First-principles data

WC [P63/mmc] (on the lattice of WN) was studied in DFT-LDA, where its density of states within about 0.2 eV of the Fermi level equals 0.283 states/eV per atom.

Au2Ni2TeO6 [C2/m] was studied in GGA-PBEsol (remark: not the ground state), where its density of states within about 0.4 eV of the Fermi level equals 0.111 states/eV per atom, its spin polarisation near the Fermi level equals -4.77 % and its largest spin moment on one atom equals 1.516 μB.

An atomically thin sheet of GeSeTe (-0.5% biaxial strain in its plane) was studied in SOGGA, where its density of states within about 0.2 eV of the Fermi level equals 0.621 states/eV per atom, its energy relative to the unstrained cell equals 0.760 meV/atom and its mean in-plane stress, positive in tension equals -0.394 N/m.

Within PET-OMat-S (machine-learned potential), RuPd3 [Pm-3m] is found to have a shear modulus (Hill average) of 75.86 GPa, a Young's modulus (Hill average) of 199.4 GPa, an elastic constant C11 of 245.2 GPa, an elastic constant C12 of 146.0 GPa, an elastic constant C44 of 100.9 GPa and a Poisson's ratio (Hill average) of 0.314.